- decomposition of HCOOH* to HCOO* + H* on the (0001) surface of ruthenium precovered with ethylbenzene at 1.3 molecules per square nanometer, 1.59 nm² cell, PhEt: ethylbenzene: harmonic transition-state theory on r2SCAN+rVV10//rev-vdW-DF2 (remark: the same calculation in rev-vdW-DF2 missed its lab check on clean surfaces' barriers; any barrier to entering the layer is left out) log10 of the reaction probability per collision from the gas (300 °C, if the layer doesn't block it) 0.0
- fully strained Al0.25Ga0.75As on (001) GaAs, As atom (bonded to 1 Al at 2.45 Å and 3 Ga at 2.46 Å; 2.1 Å into the Al0.25Ga0.75As from the interface) in a stack: r2SCAN ΔSCF on HSE06 geometries (remark: atoms' shifts narrowly missed their lab check; one small model of the interface; the alloy is an ordered stand-in; includes this model's interface dipole) core-level As 3d binding-energy shift (relative to the mean line inside the GaAs) -0.04 eV
- vacuum-separated HfO2 (110) slab containing 2 cation planes and constructed from the nonpolar orthorhombic structure (space group Pbcn), 4.9 x 5.7 x 5.2 Å reference cell for hkl, uncovered surfaces: PBEsol on r2SCAN+rVV10 geometries (remark: not checked against measurements) surface energy (mean of both faces) 1.4 J/m², energy relative to the bulk monoclinic (P21/c) phase 975.9 meV per cation, energy of the crystal that it was cut from relative to the bulk monoclinic (P21/c) phase 133.1 meV per cation, magnitude of the difference between its faces' vacuum levels 0.00 eV
- atomic chlorine adsorbed on the clean (111) facet of Ir, adsorbate density 0.98 nm^-2: rev-vdW-DF2 (remark: the same calculation in r2SCAN+rVV10 missed its lab check) adsorption energy (negative if bound) -3.14 eV, adsorption energy (against half a free Cl2 molecule) -1.73 eV
- gas-phase GaH3 fragmenting into GaH2 and atomic hydrogen: r2SCAN-D4//ωB97X-D3(BJ) (remark: not checked against measurements) bond dissociation energy at 0 K 3.31 eV
- CH3CO adsorbed on W(110): r2SCAN+rVV10//rev-vdW-DF2 (remark: the same calculation in rev-vdW-DF2 missed its lab check) formation energy (against CH4(g), H2O(g) and H2(g)) 0.41 eV
- thermal RuSi ALD with RuF5 in the first half-cycle and Si2H6 in the second on the Ru/Si-terminated RuSi(110) substrate (CsCl structure type), doses: 10 Pa for 2 s then 100 Pa for 10 s, with 5 s purges: a mean-field microkinetic model on rev-vdW-DF2 (worse than guessing on published processes) (remark: this model missed its lab check; saturation is unsure, as dense layers rebuild the surface; rests on which adsorbates are assumed to crowd each other; near this end, the outcome rests on a by-product's vapour pressure, which is very unsure) lowest temperature of the ALD window (scanned from 50 to 400 °C) 100 °C, highest temperature of the ALD window (scanned from 50 to 400 °C) 100 °C
- wurtzite GaN (space group P63mc), As on N's site next to a vacancy of Ga, net spin 1 μB at charge -2 and 0 μB at charge -3: HSE06 (remark: such energies were too low in their lab check) vertical photoionization energy (electron release from charge -3) 0.71 eV, vertical emission energy if radiative (hole capture at charge -3) 2.51 eV
- gas-phase dissociative ionization e⁻ + AlMe(OH)2 → Al(OH)2⁺ + CH3 + 2 e⁻: B2GP-PLYP-D3(BJ)//ωB97X-D3(BJ) (remark: not checked against measurements; a structure keeps a stray imaginary mode) thermochemical threshold energy at 0 K 10.75 eV
- Zn(C2H5)2F* + MoO2F* → MoO2(C2H5)F* + Zn(C2H5)F* on Mo(110): harmonic transition-state theory on optB88-vdW//rev-vdW-DF2 (remark: the same calculation in rev-vdW-DF2 missed its lab check on barriers; the barrier may be far too high, as the path may not begin at the reactant's lowest pose; only an estimate, as no saddle converged) log10 of the backward rate constant in s⁻¹ (300 °C, per site at unit coverages) 4.2
- o-ZrO2 (Pca2₁, polar), (111) epitaxial film, 0% biaxial strain, polarization reversal of 32 formula units along the lowest path found without constraints: HSE06 on r2SCAN+rVV10 geometries calculated band gap (at the transition state) 5.8 eV
- cluster of 5 Ru atoms on the bare IrO2(110) surface, most stable isomer not lying flat on the surface: r2SCAN+rVV10 (remark: may include a change of the surface itself; the thin slab distorts) shortest Ru-Ru distance within the cluster 2.23 Å, shortest distance to a surface O atom 2.01 Å, net Bader charge on the cluster 2.03 e, net Hirshfeld spin moment on the cluster 1.1 μB, adhesion energy against the free cluster frozen in this shape (positive if bound) 12.78 eV
- product complex of the gas-phase reaction Al(CH3CH(CH3)O)(CH3)2 + Si(OH)(NH2)3 → Al(OSi(NH2)3)(CH3)2 + CH3CH(CH3)OH, singlet; second reactant: a molecular model of a silanol on nitride; surface modeled: silicon nitride: ωB97X-D3(BJ) H-O distance (bond that the reaction forms) 1.02 Å, H-O Mayer bond order (bond that the reaction forms) 0.79
- NH2/H-terminated AlN(10-10) (one NH2 on each top-layer Al, one H on each top-layer N), C atom (in CH3AlCl; bonded to 3 H and Al) of the adsorbed product of the step N-H* + AlMe2Cl → N-AlMeCl* + CH4, 1.08 nm⁻² coverage: PBEsol ΔSCF on r2SCAN+rVV10 geometries (remark: not checked against measurements; the product may have lower forms) core-level C 1s binding-energy shift (relative to C bonded to 3 H and Al in gaseous AlMe2Cl) -2.09 eV
- gas-phase reaction Al(CH3CH(CH2)CH3)2(hfac) → Al(CH3CH(CH2)CH3)(hfac)(CH3) + CH3CHCH2, hfac: hexafluoroacetylacetonate: PBE0-D3(BJ) magnitude of the transition state's imaginary frequency 387 cm-1, C-C distance in the transition state (breaking bond) 2.252 Å, Al-C distance in the transition state (breaking bond) 2.065 Å, Al-C distance in the transition state (forming bond) 2.167 Å
- gaseous ScS, name: scandium monosulfide: binary-encounter-Bethe (BEB) theory on Hartree-Fock orbitals with an ωB97M-V threshold (remark: not checked against measurements; Hartree-Fock's electronic state may differ from DFT's) total electron-impact ionization cross section at 50 eV 9.93 Å², total electron-impact ionization cross section at 70 eV 9.56 Å², total electron-impact ionization cross section at 100 eV 8.67 Å², total electron-impact ionization cross section at 200 eV 6.30 Å², total electron-impact ionization cross section at 500 eV 3.49 Å², total electron-impact ionization cross section at 1000 eV 2.07 Å²
- F_i defect in amorphous Ga-Zn oxide, cation ratio Ga:Zn = 1:1, site occupied as fluoride at defect charge -1, F bound 1.89 Å from Ga and 2.07 Å from Zn, electron chemical potential at the CBM, ½F2 reference state: r²SCAN (remark: a learned potential made the glass; not checked against measurements; one site in one model) formation energy (charge -1) -3.43 eV
- amorphous oxide of In and Ga in the atomic ratio 1:1, O atom (bonded to 3 In and 1 Ga; 3.10 Å from the defect) at an O vacancy holding one H (charge +1; as H on metal; the missing O was bonded to 2 In and 2 Ga; nearest metals In at 2.2 Å, Ga at 2.4 Å, Ga at 2.4 Å, In at 2.8 Å and Ga at 3.4 Å): HSE06 on r2SCAN geometries (remark: such values missed their lab check; a learned potential made the glass) quadrupole coupling C_Q of ¹⁷O -3.11 MHz
- P42/nmc tetragonal ZrO2 containing 6.25% silicon on the metal sites, -2% biaxial strain relative to the polar phase's (111) plane, lowest-energy orientation for this phase, one Zr30Si2O64 SQS cell: HSE06 on r2SCAN+rVV10 geometries (remark: the same calculation in r2SCAN+rVV10 missed its lab check; the polar phase is strongly distorted) energy relative to the polar Pca21 film -61.7 meV per formula unit
- the gas-phase dissociative electron attachment e⁻ + BCl2(acac) → BCl(acac)⁻ + Cl, acac: acetylacetonato: ωB97M-V//ωB97X-D3(BJ) (remark: not checked against measurements) thermochemical threshold energy at 0 K 3.08 eV
- Cl/Si(001)-(2×1), reaction SiH4(g) + Cl* → SiH3* + HCl(g) (exchange with a surface group; the two bonds swap partners) at a surface Ge atom next to Ge, periodic surface cell, 2.36 nm²: HSE06-D3(BJ)//r2SCAN+rVV10 (remark: not checked against measurements; includes a rearrangement after desorption; other bonds change too) overall barrier (largest rise from any state to a later one, desorption included) 1.57 eV
- Si22C22O33H66 supercell representing low-k OSG (SiCOH) with one terminal methyl per Si, reaction Si-O + HF → Si-F + H-O of one molecule with one Si-O bond, single site chosen for a low-energy transition state: bond length 1.63 Å, Si under attack with 3 O and 1 C neighbors, departing O with 2 Si neighbors and a bond angle of 132°: PBE0-D3(BJ) on r2SCAN+rVV10 geometries (remark: the glass is a bond-switching model; the highest of 2 saddles; a higher saddle may lie on the way) calculated gap of the cell at Γ (at the transition state) 7.67 eV
- quartz (SiO2) (space group P3_221), As_Si–Al_Si pair, charge -1, spin 1/2, about C1 symmetry, nucleus: O with 1 Si at 1.61 Å and 1 As at 1.84 Å, 1.84 Å from the atom with the most spin: PBEsol on HSE06 geometries (remark: this charge is never the stable one) isotropic ¹⁷O hyperfine coupling a -122 MHz, axial ¹⁷O hyperfine coupling b (A∥ = a + 2b) -34.6 MHz, quadrupole coupling eQVzz/h of ¹⁷O -5.36 MHz, net spin on the atom (in its Voronoi cell) 0.212 electrons
- aqueous-phase breaking of the Si-H bond of SiH3-H by the F⁻ ion, 3 additional explicit water molecules, 1 M etchant, associative mechanism: r2SCAN-D4/SMD//B3LYP-D4 (remark: this method missed its lab check; the change with temperature is unreliable) log10 of the Eyring rate per bond in s⁻¹ (80 °C, 1 mol/L of etchant) -1.8
- the gas-phase dissociative electron attachment e⁻ + InH(NMe2)2 → InH(NMe2) + NMe2⁻: B2GP-PLYP-D3(BJ)//ωB97X-D3(BJ) (remark: not checked against measurements) thermochemical threshold energy at 0 K 2.05 eV
- hydrogenated a-Si containing 10 atomic percent hydrogen (represented by H12Si108), reaction Si-H + H2 → Si-H + H2 of one molecule with one Si-H bond, at one 1.5 Å bond picked as typical, with the attacked Si bonded to H at 1.50, Si at 2.33, Si at 2.35 and Si at 2.48 Å, and the leaving H to 1 Si, at the transition state: r2SCAN+rVV10 (remark: a learned potential made the glass; other bonds change too) imaginary wavenumber with the rest of the glass held still 1421 cm-1, distance from the attacked Si to the leaving H 1.74 Å, distance from the attacked Si to the molecule's attacking H 1.77 Å, distance from the molecule's attacking H to the transferred H 1.21 Å, distance from the leaving H to the transferred H 0.95 Å
- native copper oxide modeled as Cu2O(100) with 5.6 bridging OH nm⁻², reaction Ta(NMe2)5 → Ta(NMe2)4* + NMe2* (with further changes of bonds; Ta(NMe2)5 = pentakis(dimethylamido)tantalum), simulation cell cross-section 1.43 nm²: HSE06-D3(BJ)//r2SCAN+rVV10 (remark: not checked against measurements; other bonds change too) reaction energy (from the separated reactants to the adsorbed products, with the surface annealed) -2.14 eV
- monolayer BN on a polar monolayer of α-In2Se3-type Al2Se3, √7×√7 on √3×√3 cells, rotated by 11°, the polar layer strained to fit, as the polar layer's dipole switches from away from BN to toward it: HSE06-D3(BJ) on r2SCAN+rVV10 geometries (remark: not checked against measurements) change in energy 0.53 meV/Å², change in the electrostatic potential step (vacuum above minus below) 3.772 V
- bare (0001) β-Si3N4, surface Si atom (bonded to 3 N, and to C of the adsorbate; 0.1 Å below the adsorbate-free surface's top heavy atom) beside reacted CH4 (split into CH3 (on Si) and H (on N)), 0.67 nm⁻² coverage: PBEsol ΔSCF on r2SCAN+rVV10 geometries (remark: its lab check passed, but had no case like this; the surface is metastable, as it has a lower form; other products may be lower) core-level Si 2p3/2 binding energy (from the vacuum level of the adsorbate-free surface, calibrated to one measured line) 105.91 eV, core-level Si 2p3/2 binding-energy shift (relative to the substrate's own line) -0.81 eV
- the gas-phase reaction Ni(dmamp)2 + HF → NiF(dmamp) + Hdmamp, dmamp: 1-dimethylamino-2-methyl-2-propoxo: ωB97M-V//PBE0-D3(BJ) (remark: not checked against measurements; a ground state's spin is unsure) reaction enthalpy at 298 K 52.9 kJ/mol, Gibbs energy of reaction at 298 K and 1 bar 21 kJ/mol, Gibbs energy of reaction at 500 K and 1 bar 1 kJ/mol, Gibbs energy of reaction at 700 K and 1 bar -19 kJ/mol
- WCl6 adsorbed on hydroxylated anatase TiO2(001) with 4.7 × 10¹⁴ terminal OH per cm², molecular adsorption, coverage 0.78 nm⁻²: r2SCAN+rVV10 (remark: not checked against measurements; the real surface's reconstruction is left out) adsorption energy (negative if bound) -0.56 eV
- a-InGaZnO4 model prepared by cooling at 270 K/ps, O atom (neighbours Ga at 1.83 Å (which has 4 O), Ga at 1.84 Å (4 O), In at 2.17 Å (5 O)), defect-free quenched configuration #6: LAK ΔSCF on r2SCAN geometries (remark: not checked against measurements; a learned potential made the glass) core-level O 1s binding-energy shift (relative to its element's mean in the defect-free film) 0.48 eV